Simulation summary

Lu-doped InGaZnO₄ (R3m, 11.1% of Zn sites substituted, 1.4×10²¹ cm⁻³), layered Ga/Zn ordering, periodically repeated neutral impurities, r2SCAN lattice of the pure host crystal, spin-orbit coupling not included by DFT (r2SCAN) (remark: not checked against measurements) => free-electron density normalized to the dopant density (n/N_dop) 1